According to GGA-PBEsol, VFeNiPt [P4/mmm] (2 + 2 superlattice) (remark: doubtful) has a DOS within ~0.4 eV of E<sub>F</sub> of 0.842 states/eV per atom, a spin polarization ratio near the Fermi energy of -66.13 %, a highest spin moment of any atom of 2.174 μB, a MAE per atom (> 0 for easy axis) of -0.005 meV/atom, a K<sub>u</sub> of -0.069 MJ/m³ and an orbital moment of the most magnetic element of 0.061 μB. At the r²SCAN level, HgGeS [Pmmn] (remark: doubtful: it relaxed to a cell whose proportions differ from the given one's by over 8%) shows an E<sub>form</sub> of -0.12 eV atom⁻¹. According to GGA-PBEsol, titanium cobalt antimonide (Ti<sub>2</sub>CoSb) [P2<sub>1</sub>/m] has an atomic volume of 16.5 Å^3/atom. At the SevenNet-0 (machine-learned potential) level, BaNiSn [C2/m] shows a Hill shear modulus of 15.16 GPa, a polycrystalline Young's modulus (Hill) of 39.62 GPa, a Poisson's ratio from the Hill-averaged bulk and shear moduli of 0.306, a longitudinal sound velocity v<sub>l</sub> (polycrystalline) of 2.971 km/s, an isotropic aggregate V<sub>S</sub> of 1.569 km/s and a Debye temperature Θ<sub>D</sub> from the average sound velocity of 171.4 K.